Calculated properties

Within LDA, a (110)-cut slab of ZrNi2Ga (about 8 Å thick, with indium in place of the outermost gallium) is found to have a calculated band gap of 0.0 eV.
Within BEEF-vdW, BaY3Ru (space group Pmma, No. 51) is found to have a calculated band gap of 0.0 eV.
Within HSE, a (0 1 0)-oriented Mn2B surface (space group Fddd, No. 70) (7.1 Å thick film) is found to have a calculated band gap of 0.0 eV. As measured, bulk Mn2B (phase not stated) has a band gap of 0 eV (a metal, no gap).
a (0 1 0)-oriented HfNb2Sn surface (space group P2_1/m, No. 11) (7.2 Å thick film) was studied in r²SCAN, where its calculated band gap equals 0.0 eV.
Co6Cu (space group C2/m, No. 12) was studied in PBEsol+DMFT, where its calculated band gap equals 0.0 eV.
CdZn2S3 (space group Imm2) was studied in r²SCAN, where its calculated band gap equals 2.1 eV.
Within r²SCAN, a (11-20)-oriented Hf4InGaN2 surface (space group P-6m2, No. 187) (4.8 Å thick film) is found to have a calculated band gap of 0.0 eV.
Ca3MgNb2N6 (space group P1, No. 1) was studied in DD-r2SCANH, where its calculated band gap equals 3.1 eV.